Simulation summary

compound	space group	theory	bulk modulus K [GPa]
beta-silver bismuth selenide	-	r2SCAN	61
Cs2 Pt1 Se2	Immm, No. 71	r2SCAN+rVV10	33